Calculated properties

1. α-Al2O3 in R-3c, Si on Al's site, net spin 0 μB at charge -1 and 1 μB at charge -2: DD-r²SCAN (remark: it has rearranged away from the named sites; such values missed their lab check) ΔE_rel at q = -1, initial geometry q = -2 2.48 eV, Huang–Rhys factor for lattice relaxation after the charge-state change -2 → -1, evaluated in charge state -1 53, effective phonon energy at charge -1, -1/-2 configuration coordinate 43 meV, effective phonon energy at charge -2, -1/-2 configuration coordinate 41 meV, full width at half maximum of the emission band at 0 K for hole capture at charge -2 0.68 eV
2. amorphous InGaZnO4, reaction Zn-O + H2 → Zn-H + H-O of one molecule with one Zn-O bond, at one 1.99 Å bond picked as typical, with the attacked Zn bonded to 4 O, and the leaving O to 3 Zn and 1 In at angles of 107°, 108° and 126° to the bond, with the molecule beside it, before it reacts: r²SCAN+rVV10 (remark: a learned potential made the glass) distance between the attacked Zn and the leaving O 2.00 Å, Zn(attacked)–H(attacking, from the molecule) distance 2.22 Å, r(attacking H···transferred H) 0.75 Å, distance d(O–H) between the leaving and transferred atoms 2.72 Å
3. an O vacancy near the interface of amorphous Al2O3 on monolayer MoS2, 2.1 Å into the amorphous Al2O3 from interface 1, at a site bonded to 3 Al: HSE06+D3(BJ) (remark: one site in one model; shallow levels aren't counted; a nearby site is lower; a lower state of another sort isn't counted; includes a wider rearrangement of the stack; a lower structure may be missing) lowest-energy charge state throughout the monolayer MoS2 gap 2 e
4. SiH3SiH2 adsorbed on Co/Si-terminated CoSi(100) precovered with 1.9 (Cp) per nm², 1.56 nm² cell: r²SCAN+rVV10//rev-vdW-DF2 (remark: the same calculation in rev-vdW-DF2 missed its lab check on clean surfaces; the slab's lower magnetic state isn't used; the clean surface's cell may differ in width) change in adsorbate binding energy from the clean surface (positive = weakened, negative = strengthened) 0.00 eV
5. reaction Ni(dmap)2* → Ni(dmap)* + dmap* on Al-terminated NiAl(100), dmap: 1-dimethylamino-2-propoxide: harmonic transition-state theory on r²SCAN+rVV10//rev-vdW-DF2 (remark: the same calculation in rev-vdW-DF2 missed its lab check on barriers; a bond is so stretched that an adsorbate may be little more than its pieces) decadic logarithm of the forward rate coefficient in s⁻¹ at 200 °C 10.2, decadic logarithm of the forward rate coefficient in s⁻¹ at 300 °C 10.7, decadic logarithm of the forward rate coefficient in s⁻¹ at 400 °C 11.0
6. hexagonal germanium(IV) oxide, hydrogen-aluminum pair (H_i–Al_Ge), charge 0, C1 symmetry, local vibrational mode: the 3rd highest of 6, in a phonon gap: r2SCAN squared amplitude of the normalised mass-weighted eigenvector on one O atom at a distance of 0.98 Å from the defect H 0.24, mode kinetic energy fraction on the defect H 0.24, mode kinetic energy fraction on the defect Al 0.19, squared amplitude of the normalised mass-weighted eigenvector on one O atom at a distance of 1.72 Å from the defect Al 0.08, squared amplitude of the normalised mass-weighted eigenvector on one O atom at a distance of 1.73 Å from the defect Al 0.06, fraction of the mode's kinetic energy on a nearby Ge atom (larger contribution of 2 such atoms) 0.04
7. the aqueous cleavage of the Si-O bond of Si(C2H5)(CH3)2-OSiH3 (a cluster model of a silylated oxide or low-k film) by acid hydrolysis with H3O⁺, 3 further explicit waters, etchant at 1 mol/L, direct path with no adduct: ωB97M-V/SMD//B3LYP-D4 (remark: this method missed its lab check; probably too high, as the hydronium must stay beside the bond) in vacuo electronic energy contribution to the free energy of activation at 25 °C 15.2 kJ/mol, continuum solvation contribution to the Gibbs energy of activation at 25 °C 20.5 kJ/mol, ΔZPE‡ at 25 °C 8.8 kJ/mol, thermal enthalpy contribution to ΔG‡ at 25 °C -0.1 kJ/mol, contribution of the entropy of activation to ΔG‡ at 25 °C (−TΔS‡) 53.2 kJ/mol
8. amorphous indium gallium zinc oxide with an atomic ratio of In:Ga:Zn = 1:2:1, O atom (bonded to 1 In and 2 Ga at 1.84 to 2.13 Å), defect-free, melt-quenched sample 8: LAK on r²SCAN geometries (remark: such values missed their lab check; a learned potential made the glass) nuclear quadrupole coupling constant C_Q of ¹⁷O 5.21 MHz
9. reaction CH3OH* → CH3* + OH* on Al/Cu-terminated η2-CuAl(001) (axes b < c < a): harmonic transition-state theory on optB88-vdW//rev-vdW-DF2 (remark: the same calculation in rev-vdW-DF2 missed its lab check on barriers) decadic logarithm of the forward rate coefficient in s⁻¹ at 200 °C 2.4, decadic logarithm of the forward rate coefficient in s⁻¹ at 300 °C 4.3, decadic logarithm of the forward rate coefficient in s⁻¹ at 400 °C 5.7, log10 of the reverse reaction rate per site in s⁻¹ at unit coverages and 300 °C -12.3, log10 γ at 300 °C, γ = reaction probability per gas-surface collision -3.3
10. the gas-phase protolysis TaH3Cp2 + HBr → TaH3CpBr + CpH: ωB97M-V on a saddle from the learned potential OrbMol-v2 (remark: not checked against measurements; DFT didn't confirm this saddle) electronic energy of the transition state for step 1 of 2 on the singlet pathway relative to the separated reactants 115.6 kJ/mol, electronic energy of the transition state for step 2 of 2 on the singlet pathway relative to the separated reactants 140.6 kJ/mol
11. adsorbed magnesium cluster of 4 atoms on clean GaN(10-10), most stable structure located, not reacted with the substrate: r²SCAN+rVV10 (remark: this method missed its lab check) ΔE per atom relative to bulk metal -0.08 eV, per-atom atomisation energy of the adsorbed cluster into gas-phase atoms, leaving the clean slab 1.90 eV, fragmentation energy, N → 2 + 2 atoms, both fragments adsorbed 0.17 eV
12. diamond-cubic Ge in Fd-3m, C on Ge's site next to N on Ge's site, at the measured lattice, charge -1, C3v symmetry: RPBE (remark: the cell may be too small) ⟨d(C–Ge)⟩ (defect C, 3 neighbors, 64-site cell, 1 k-point) 1.944 Å, ⟨d(N–Ge)⟩ (defect N, 3 neighbors, 64-site cell, 1 k-point) 1.946 Å